DFT results

magnesium chromite (MgCr2O4) [Fd-3m] by DFT (r2SCAN) => ΔH_f -2.6 eV/atom; vs experiment: formation enthalpy = -1777.8 kJ/mol (spinel, 298 K)
InSb2S4Cl [C2/m] by BLYP (remark: it relaxed far from the starting structure) => ΔH_f -0.4 eV/atom
Tl2Cu2SnS4 [Ibam] by HSEsol => ΔH_f -0.4 eV/atom
LiN3 [C2/m] by vdW-DF-cx => ΔH_f -0.2 eV/atom; vs experiment: formation enthalpy = 10.8 kJ/mol (298 K)
vanadyl molybdate (VMoO5) [P4/n] by BLYP => ΔH_f -2.3 eV/atom
Pb3(B3O7)(NO3) [Pnma] by r2SCAN0 => ΔH_f -1.7 eV/atom
Li2In2GeSe6 [Cc] by PBE0 => ΔH_f -0.8 eV/atom
LiSn2As2 [R-3m] by LAK => ΔH_f -0.2 eV/atom
alpha-diniobium carbide [Pnma] by vdW-DF-cx => ΔH_f -0.6 eV/atom; vs experiment: Nb2C (phase not stated): formation enthalpy = -195 kJ/mol (298 K)
barium titanium germanate (Ba2TiGe2O8) [Cmm2] by revPBE => ΔH_f -2.3 eV/atom
filled skutterudite LaFe4Sb12 by PBE+D3 => ΔH_f -0.3 eV/atom
LuCoC2 [Amm2] by DFT (r2SCAN) => ΔH_f -0.4 eV/atom
B1 rubidium chloride by DFT (PBEsol) => ΔH_f -2.0 eV/atom; vs experiment: formation enthalpy = -435 kJ/mol (298 K)
C15 TaV2 by SCAN => ΔH_f -0.1 eV/atom
AuCd-type MoPt by HSE06+D3 => ΔH_f -0.4 eV/atom
orthorhombic calcium stannate by vdW-DF3-opt2 => ΔH_f -2.5 eV/atom
anti-CdI2-type tantalum hemicarbide by DFT (PBEsol) => ΔH_f -0.7 eV/atom; vs experiment: formation enthalpy = -0.682 eV/atom (298 K)
CsCl-type CsBr [Pm-3m] by rev-vdW-DF2 => ΔH_f -1.9 eV/atom; vs experiment: formation enthalpy = -395 kJ/mol (298 K)
KGaSnSe4 [I222] by DFT (PBEsol) => ΔH_f -0.7 eV/atom
titanium oxybromide (TiOBr) [Pmmn] by DFT (LDA) => ΔH_f -2.4 eV/atom
Tl2CeP2S7 [P21/c] by hybrid DFT (HSE06) => ΔH_f -0.9 eV/atom
IrSn2 [Fm-3m] by r2SCAN+rVV10, corrected for spin-orbit coupling => ΔH_f -0.3 eV/atom
osmium sesquisilicide (Os2Si3) [Pbcn] by MS2 => ΔH_f -0.3 eV/atom; vs experiment: formation enthalpy = -49.5 kcal/mol (298 K)
α-dicobalt silicide by revPBE => ΔH_f -0.4 eV/atom; vs experiment: formation enthalpy = -27.6 kcal/mol (Co2Si type, orthorhombic)
Fe2Mo3O8 [P63mc] by r2SCAN+rVV10 => ΔH_f -1.9 eV/atom
FeB-type thorium monosilicide by MACE-MPA-0 (a learned potential that was trained on PBE), at its own relaxed structure and not DFT's => ΔH_f -0.7 eV/atom; vs experiment: formation enthalpy = -126 kJ/mol (298 K)
Ba2YGaTe5 [Cmc21] by HSE06+D3 => ΔH_f -1.6 eV/atom
SmAlO3 [Pnma] by HSE06+D3 => ΔH_f -3.6 eV/atom; vs experiment: formation enthalpy = -1790 kJ/mol (perovskite, 298 K)
Ag2GeS3 [Cmc21] by DFT (PBEsol) => ΔH_f -0.2 eV/atom; vs experiment: formation enthalpy = -0.342 eV/atom (298 K, EMF)
B2 ZrIr by BEEF-vdW, with its ensemble's spread => ΔH_f -0.8 eV/atom
EuRu4Sb12 [Im-3] by revPBE => ΔH_f -0.3 eV/atom
tiemannite (mercury selenide) by B3LYP => ΔH_f -0.2 eV/atom; vs experiment: formation enthalpy = -57 kJ/mol (α, 298.15 K, third-law evaluation, uncertainty 20, torsion-effusion vapour pressure)